Computed values

formula  space group  case  theory  remark  result
regular Si-O bond near the interface of SiO2-covered Ge(001)  -  1.8 Å into the amorphous SiO2 from interface 1, total charge 0, reaction: Si-O + H2 → Si-H + H-O  hybrid DFT (HSE06)  one path at one site in one model; may include a change elsewhere in the stack; not checked against measurements  EIS relative to neutral site + H2(g) 0.02 eV; transition-state energy relative to the isolated neutral site and gas-phase H2 2.39 eV; energy of the reaction-path end point relative to the neutral site and H2 at infinite separation 1.12 eV
O_i near the interfaces of the Hf0.5Zr0.5O2/SiO2/Si(001) stack  -  1.7 Å into the amorphous Hf0.5Zr0.5O2 from interface 2, the first interface of SiO2 with Hf0.5Zr0.5O2, bonded to 1 Si + 1 Zr at charge -2  TASK  one site in one model; shallow levels aren't counted; the defect moves or rebonds away from this site  stable charge q for EV ≤ EF ≤ EC of Si -2 e
sapphire (Al2O3)  -  pair made of substitutional Ca on the Al site and substitutional Ge on the Al site, charge +2, spin 1, about C1 symmetry, nucleus: Al with 6 O at 1.80 to 2.15 Å, 5.86 Å from the atom with the most spin  r2SCAN on HSE06 geometries  -  e²qQ/h of ²⁷Al -6.98 MHz; spin-up minus spin-down electron count in the atom's Voronoi cell -0.005 electrons
reaction Sc(Me-amd)3* → Sc(Me-amd)2* + Me-amd* on Al/Sc-terminated Al3Sc(111) precovered with 6.9 H per nm²  -  2.03 nm² cell, Me-amd: N,N'-dimethylacetamidinate  optB88-vdW//rev-vdW-DF2  the same calculation in rev-vdW-DF2 missed its lab check on clean surfaces' barriers; the layer rearranges into a higher form than its reference, and a lower one may exist; the search may have missed a lower arrangement of the layer  activation energy from the adsorbed reactant 0.30 eV; ETS − E(gas-phase reactant) -1.90 eV
rutile cell of 16 TiO2 formula units in which 1 Mg and 1 W occupy Ti sites  -  lowest arrangement found, stress-free, space group Fmm2, the ideal rutile cell's axes a ≤ b, single domain at 0 K and fixed strain  DFT-LDA  the same calculation in r2SCAN+rVV10 missed its lab check; functionals disagree over twofold along one direction; functionals disagree on how polar it is; undoped rutile TiO2 comes out much too soft  isotropic average of the static dielectric tensor 204; static dielectric constant along a 180; static permittivity in the b direction 180; static relative permittivity along the c axis 251
amorphous indium gallium zinc oxide with an atomic ratio of In:Ga:Zn = 4:1:1  -  O atom (bonded to 3 In and 1 Ga; 2.86 Å from the defect) at an O vacancy with one H 4.1 Å away (charge -1; as H on metal; the missing O was bonded to 3 In and 1 Ga; the metals nearest to the vacant site are In at 1.6 Å, In at 1.7 Å, In at 2.5 Å, In at 3.3 Å and In at 3.4 Å)  LAK on r2SCAN geometries  such values missed their lab check; a learned potential made the glass; it may ionize in a larger cell; metals trap two of the electrons, and in HSE06 such forms are almost never as stable as charge +1  ¹⁷O quadrupole coupling constant (C_Q) 2.13 MHz
amorphous indium gallium zinc oxide with an atomic ratio of In:Ga:Zn = 10:1:1  -  In atom (bonded to 5 O; 3.28 Å from the defect) at an O vacancy (charge +2; the missing O was bonded to 2 In and 1 Ga; nearest metals Ga at 1.3 Å, In at 2.4 Å, In at 2.5 Å, Zn at 2.9 Å and In at 3.3 Å)  LAK on r2SCAN geometries  such values missed their lab check, which had only other elements; a learned potential made the glass; includes a lasting rearrangement of the glass  quadrupole coupling constant C_Q of ¹¹⁵In 241 MHz
zinc-blende CdTe  F-43m  substitutional Na on the Cd site, charge -1, atom: Cd with 4 Te at 2.79 to 2.86 Å, 4.7 Å from the defect  PBEsol ΔSCF on r2SCAN geometries  such values missed their lab check, which had only other elements  Cd 3d core-level shift relative to the perfect crystal -0.28 eV
O vacancy in the vicinity of the a-Al2O3/a-HfO2 interface  -  1.9 Å into the amorphous HfO2 from interface 1  hybrid DFT (HSE06)  one site in one model; a metastable level; this method missed its lab check  +1/0 trap level above the valence band edge of amorphous HfO2 3.94 eV; 0/-1 trap level above the valence band edge of amorphous HfO2 4.45 eV; -1/-2 trap level above the valence band edge of amorphous HfO2 4.45 eV
a-HfO2 between platinum (111) contacts  -  added O atom (bonded to 4 Pt at 2.00 to 2.07 Å; 2.9 Å into the electrode from the electrode's outer plane) at interstitial O (2.9 Å into the electrode from the electrode's outer plane) in a stack  PBEsol ΔSCF on r2SCAN geometries  atoms' shifts narrowly missed their lab check; one small model of the interface; the stack has a lower, rebuilt form; includes a wider rearrangement of the stack  O 1s XPS peak position in binding energy (EF = 0, calibrated to one measured peak) 531.34 eV
amorphous ZnSnO3  -  one H2O molecule  transition-state theory on PBE0-D3(BJ) on r2SCAN+rVV10 geometries  not checked against measurements; a learned potential made the glass; for the intact gas, which may also react with the glass; may be too low, as a cell with no path isn't counted; uncertain by an order of magnitude or more; a real film may be far more permeable  log10 of the molar gas permeability in mol·m⁻¹·s⁻¹·Pa⁻¹ at 200 °C for dilute gas, median from one cell -44.5; log10 of the molar gas permeability in mol·m⁻¹·s⁻¹·Pa⁻¹ at 400 °C for dilute gas, median from one cell -36.2
gaseous Ga(EtCp)Me2  -  name: (ethylcyclopentadienyl)dimethylgallium  G0W0@ωB97X-D3(BJ)//ωB97X-D3(BJ)  not checked against measurements  electron binding energy of occupied level 14, numbered downward from the highest with degenerate levels taken together 20.2 eV; electron binding energy of occupied level 15, numbered downward from the highest with degenerate levels taken together 21.7 eV; electron binding energy of occupied level 16, numbered downward from the highest with degenerate levels taken together 22.0 eV; electron binding energy of occupied level 17, numbered downward from the highest with degenerate levels taken together 22.2 eV; electron binding energy of occupied level 18, numbered downward from the highest with degenerate levels taken together 24.7 eV; electron binding energy of occupied level 19, numbered downward from the highest with degenerate levels taken together 25.2 eV